Computed values

## MgTiRuIr (space group F-43m)
DFT-r2SCAN results
plasma frequency: 5.46 eV
rms Fermi velocity ⟨v_F²⟩^(1/2): 5.01 ×10⁵ m/s
product of resistivity and mean free path: 8.92 ×10⁻¹⁶ Ω m²

## Hf3TiSb2As2 (space group P3m1)
DFT-r2SCAN results
lightness (L*): 74
CIELAB a*: 0.00
b* (CIELAB color): -1
C*ab: 1

## La4YSn3 (space group I4/mcm)
DFT-r2SCAN results
avg. Bader charge (La): 1.16 e
avg. Bader charge (Y): 1.09 e
avg. Bader charge (Sn): -1.91 e

## MnPdAuZn (space group I-4m2)
DFT-r2SCAN results
theoretical band gap: 0.00 eV

## La2Pd5Ag (space group I4/mmm)
DFT-r2SCAN results
shortest La–Pd distance: 2.97 angstrom
shortest Pd–Ag distance: 2.97 angstrom
distance between nearest palladium atoms: 2.97 angstrom

## Y6ScIn2 (space group C2/m)
DFT-r2SCAN results
Y 4d partial density of states at the Fermi level per eV per Y atom: 0.58
Sc 3d partial density of states at the Fermi level per eV per Sc atom: 0.63
In 5s partial density of states at the Fermi level per eV per In atom: 0.012
In 5p partial density of states at the Fermi level per eV per In atom: 0.29

## SrPt3P (space group P4/nmm)
DFT-r2SCAN results
elastic constant C11: 216 GPa
elastic constant C12: 78.8 GPa
elastic constant C13: 115 GPa
elastic constant C33: 240 GPa
elastic constant C44: 60.6 GPa
elastic constant C66: 51.7 GPa

## SrSn4Te5 (space group Immm)
r2SCAN+rVV10 shifted to the HSE06 gap results
theoretical absorption onset relative to the band gap: 0.14 eV
lowest photon energy with direct absorption coefficient α_dir ≥ 10 μm⁻¹: 1.20 eV
direct absorption coefficient at 589 nm: 100 per μm
ideal PCE at 0.5 μm absorber thickness (direct transitions only): 20.8 %

## La4CrGa12 (space group Im-3m)
DFT-r2SCAN results
net spin moment: 0.00 Bohr magnetons per atom

## SrCuScTe2S (space group Cmcm)
r2SCAN shifted to the HSE06 gap results
long-wavelength refractive index: 2.92
ε∞: 8.50
refractive index at a wavelength of 589 nm: 3.37
long-wavelength birefringence: 0.162
birefringence (λ = 589 nm): 0.172
lowest photon energy with direct absorption coefficient α_dir ≥ 1 μm⁻¹: 1.57 eV

## La4Sb2AsSe (space group P2/m)
r2SCAN+rVV10 results
400–700 nm absorption cross section per volume of a sphere in water in the small-particle limit: 11 μm²/μm³
700–1350 nm absorption cross section per volume of a sphere in water in the small-particle limit: 3.7 μm²/μm³

## gadolinium(III) telluride (Gd2Te3) (space group Pnma)
r2SCAN+rVV10 results
convex hull distance ΔE_hull: 0.0 meV/atom
crystal binding energy relative to isolated atoms: 4.87 eV/atom
density ρ: 7.53 g/cm3
formation enthalpy with spin-orbit coupling: -1.640 eV/atom
observed: density 7.7 g/cm³ (orthorhombic, 298 K)